Calculated properties

- fcc indium: revPBE bulk modulus K 31 GPa; vs lab value: In (tetragonal, I4/mmm): bulk modulus 41.1 GPa (298 K)